AlTa [Cmcm] by AM05 → density of states within about 0.2 eV of the Fermi level 0.478 states/eV per atom
magnesium silicon diphosphide [Cm] by DFT (PBEsol) → formation energy -0.35 eV/atom
In$_2$Te [R-3m], under an applied pressure of 4 GPa by DFT (PBEsol) → volume 26.8 Å³/atom
InNa$_2$AsI$_6$ [R3] by r2SCAN meta-GGA → volume 39.1 Å³/atom
Cu2In2Se3S [C2], at 4 GPa by DFT (PBEsol) → lowest optical phonon at the zone centre (negative if imaginary) 50.80 cm⁻¹
YAlO3 [R32] by PET-OMAD-S (machine-learned potential) → bulk modulus 183 GPa [measured: YAlO3 (Pnma): bulk modulus = 192 GPa]
InAgGeTe$_3$S [P1] by DFT (PBEsol) → shear modulus (Hill average) 13.21 GPa, Young's modulus (Hill average) 33.92 GPa, highest zone-centre vibration of the computed cell 332.8 cm⁻¹, energy of mixing from AgInGeS4 and AgInGeTe4 in the I-4 structure 10.90 meV/atom, Poisson's ratio (Hill average) 0.284, longitudinal speed of sound in a polycrystal 2.810 km/s
Co$_2$RuScC [P4/mmm] by PET-OMat-S (machine-learned potential) → bulk modulus 205 GPa